Computed values

Bi2(SeO3)2(SeO4) [C2/c, monoclinic] by DFT (r2SCAN) → self-trapped electron level depth 3.89 eV, electron self-trapping energy 1.80 eV, E_ST (electron localised on a metal or metalloid) 0.00 eV
fluorite zirconia by DFT (r2SCAN) → self-trapped electron level depth 0.96 eV, electron self-trapping energy 0.07 eV, E_ST (electron localised on a metal or metalloid) 0.07 eV